Calculated properties

3C-SiC (space group F-43m), pair made of an O-on-C substitution and a Si vacancy, 3C polytype, charge +1, spin 3/2, about C3v symmetry, nucleus: C with 4 Si at 1.88 to 1.89 Å, 2.91 Å from the atom with the most spin, mean of 3 alike / r²SCAN on HSE06 geometries (remark: a state with opposed spins is lower; not HSE06's ground state) / spin density integrated over the atom's Voronoi cell 0.047 electrons
the aqueous cleavage of the Si-N bond of Si(NHSiH3)(NH2)2-NHSiH3 (a cluster model of silicon nitride) by water (helped by H3PO4), 3 further explicit waters, etchant at 1 mol/L, associative path / ωB97M-V/C-PCM//B3LYP-D4 (remark: this method missed its lab check; the change with temperature is unreliable; probably overstates the barrier, as another protonated group would leave first; ωB97M-V's Si-N barriers are far below those from measured etch rates) / decadic logarithm of the Eyring–Polanyi rate per bond in s⁻¹ at 80 °C with etchant at 1 mol dm⁻³ 5.0 / decadic logarithm of the Eyring–Polanyi rate per bond in s⁻¹ at 160 °C with etchant at 1 mol dm⁻³ 5.4
electron-induced dipolar dissociation of gaseous SbHCl into Cl⁻ and SbH⁺ / PBE0-D3(BJ)//ωB97X-D3(BJ) (remark: not checked against measurements) / thermochemical threshold E_th(0 K) 8.36 eV
β-Si3N4, La-on-Si substitution, q = -1, La displaced from the lattice site on relaxation, similar to a vacancy–interstitial complex / hybrid DFT (HSE06) (remark: its small supercell probably lowers the symmetry) / La self-force constant along the softest principal axis 9.4 eV/Å² / middle eigenvalue of the on-site force-constant matrix of La 14.9 eV/Å² / maximum principal value of the onsite force-constant tensor Φ_ii of the lanthanum atom 28.0 eV/Å²
HfO2 in the orthorhombic Pbcn structure with 6.25% Al on the cation sublattice and 1.56% charge-compensating vacancies on the O sublattice, in-plane lattice fixed to the polar phase's (001) plane at -3% biaxial strain, most stable orientation of this phase, one Hf30Al2O63 special quasirandom structure / r²SCAN+rVV10 / effective number of nearest neighbors of Al 5.3 / average first-shell bond length of Al 1.892 Å / effective number of nearest neighbors of Hf 5.7 / average first-shell bond length of Hf 2.065 Å / effective number of nearest neighbors of O 2.9 / average first-shell bond length of O 2.052 Å
OH on θ-TaN(0001) with a full NH layer in place of the next N layer, undissociated, 1.12 molecules/nm² / vdW-DF2 (remark: an idealized termination; at best metastable, as a reacted form is lower in r2SCAN+rVV10; a bond of the surface opens) / shortest O_ads–Ta_surf bond distance 2.00 Å
HfO2 in the polar orthorhombic phase (space group Pca2_1, No. 29) with uncompensated V_O on 4.69% of O sites, Hf32O61 supercell, zero stress / DFT (r2SCAN) (remark: not checked against measurements) / direction-averaged clamped-strain static permittivity 22.0 / average ion-clamped dielectric constant ε_∞ 5.31 / clamped static relative permittivity along a (long axis) 20.0 / ε_22^S (static) 23.9 / ε_33^S (static, polar axis c) 22.1
bare (100) face of MgO, O atom (in CHO2; bonded to C, and to Mg of the surface; accepting an H bond from O; one of 2 alike) of reacted HCOOH (split into CHO2 (on Mg) and H (on O)), surface coverage 0.71 nm⁻² / PBEsol ΔSCF on r²SCAN+rVV10 geometries (remark: not checked against measurements; other products may be lower) / chemical shift ΔE_b of the oxygen 1s binding energy relative to oxygen bonded to carbon in HCOOH vapour -2.53 eV
the reaction I2* → 2 I* on Si-terminated tetragonal WSi2(112) / RPBE//rev-vdW-DF2 (remark: the saddle is mainly another motion than the bond's breaking) / barrier height from the adsorbed reactant to the transition state 0.07 eV / transition-state energy relative to the gas-phase reactant -0.70 eV
HfZrO4 (space group P21), C-on-Zr substitution, atomically ordered alloy / hybrid DFT (HSE06) (remark: a charge may not be stable; the carriers may be the host's own; the host's gap may be too narrow) / trap level E_t − E_v (-3/-4) 5.22 eV / trap depth E_c − E_t (-3/-4) 0.52 eV
CoSi2 (space group Fm-3m), (311) surface, outer planes as cut: Si/Si/Co/Si at depths of 0.0/0.8/1.2/1.6 Å / RPBE//rev-vdW-DF2 (remark: not checked against measurements) / WF 4.63 eV [experiment: CoSi2 (Fm-3m): work function 4.4 eV]
thermal ALD of Ru on Ru(0001) from Ru(C6H6)(tmm), then O2, then H2, doses: 10 Pa for 2 s then 100 Pa for 10 s then 100 Pa for 10 s, with 5 s purges, tmm: trimethylenemethane / a mean-field microkinetic model on rev-vdW-DF2 (worse than guessing on published processes) (remark: this model missed its lab check; the model has no sink for the precursor's carbon, so any that stays limits growth; no sign that the precursor is stable; rests on which adsorbates are assumed to crowd each other; the precursor may go on decomposing, so the real window may end far lower; the film may be impure) / maximum ALD window temperature in a 50–400 °C scan 400 °C